Calculated properties

crystal  space group  case  theory  result
tetragonal Ag2BeSnSe4  I-42m  -  r2SCAN+rVV10  net magnetic moment 0.0 μB/atom
orthorhombic Pd4AlSi  Pnma  (100) slab  r²SCAN  surface energy 1.6 J/m2